First-principles data

SCAN+rVV10 run on InGa2N3 (I-4m2), +3% uniaxial strain along [001] finished: atomic volume = 12.7 A^3/atom
DFT-PBEsol run on CuPS3 (P42/mnm) finished: atomic volume = 20.4 A^3/atom